Calculated properties

| Compound | System | Functional | Remark | Nearest-neighbour distance from the molecule's O to surface Al [Å] | Precursor Mo height relative to the top of the undisturbed layer (highest heavy atom) [Å] | Bader charge of the adsorbate [e] |
|---|---|---|---|---|---|---|
| amorphous Al2O3 film surface with an areal OH density of 7.2/nm² | MoOCl4 adsorbed on a full inhibitor layer of ethanol (bound by EtOH + OH* → C2H5O* + H2O; 5.4 per nm²), less one molecule per cell,, 1.11 nm² supercell | r2SCAN+rVV10 | one patch of a glass that a learned potential made; the slab has a lower form | 2.30 | 0.0 | -0.35 |